When the Sc₃IrZn₃Ge₂ (11-20) surface (space group P-62m, hexagonal) (terminated by 2 Zn, with IrGe₂ beneath) is calculated with r2SCAN meta-GGA, the work function is 4.54 eV.
We ran r2SCAN meta-GGA on the LaCr₂Al₂₀ (100) surface (space group Fd-3m, cubic) (terminated by 2 Al, with LaAl₄ beneath) and found that its work function is 3.91 eV.
We ran r2SCAN meta-GGA on the NbPtB (110) surface (space group Cmcm, orthorhombic) (Pt-terminated, with B beneath) and found that its work function is 4.86 eV.
We ran r2SCAN meta-GGA on the Cu₂ZnGeTe₂S₂ (010) surface (space group Fmm2, orthorhombic) (ZnGeS₂-terminated, with Cu₂Te₂ beneath) and found that its work function is 5.34 eV.